formula	symmetry	method	absorption of a small sphere in water (400 to 700 nm) [μm²/μm³]	absorption of a small sphere in water (700 to 1350 nm) [μm²/μm³]
WNiPt2 intermetallic	Pmmm	r²SCAN	8.6	3.3
VMnAl intermetallic	P4/nmm	r²SCAN	9.5	4.6
Ba3Ag3Ga8 intermetallic	Immm	r²SCAN	12	4.7
gold tin arsenide AuSnAs2	C2/m	r²SCAN	13	5.4
YbGa4 intermetallic	C2/m	r²SCAN	9.2	3.7
Sc2Ag4Zn5 intermetallic	Fmmm	r²SCAN	21	4.6
CaMgZn intermetallic	Pbcm	r²SCAN	24	3.2
Ca3Pd2Ag intermetallic	Cmmm	r²SCAN	41	3.4
copper cadmium manganese sulfide Cu2CdMnS4	I-42m	r²SCAN	7.1	26
BaRhGa2 intermetallic	Cmcm	r²SCAN	27	5.9
vanadium germanide VGe2	I4/mmm	r²SCAN	8.1	4.2
NbRhPt4 intermetallic	Cmmm	r²SCAN	8.1	3.3
W5MoCr4	P4/mmm	r²SCAN	8.9	3.5
Sc4Ag3Au intermetallic	P4/mmm	r²SCAN	27	10
NaCl-type YbS	-	r²SCAN	15	14
La2Mg4NiPd intermetallic	Amm2	r²SCAN	19	5.1
Sc3Ag2In3	P-62m	r²SCAN	18	6.1
Nb3Rh3Pd2 intermetallic	Pmmm	r²SCAN	9.7	2.9
Ba2Ag4InGe3	P-4m2	r²SCAN	27	6.6
Eu3Ga2 intermetallic	C2/c	r²SCAN	24	6.3
La3Rh2AgIn3 intermetallic	P-62m	r²SCAN	16	5.5
Hf2Pd3Au4 intermetallic	C2/m	r²SCAN	11	5.4
Bi3Te2Se	P-3m1	r2SCAN+rVV10	6.5	1.8
CuInTiS3	Cmcm	r²SCAN	15	3.9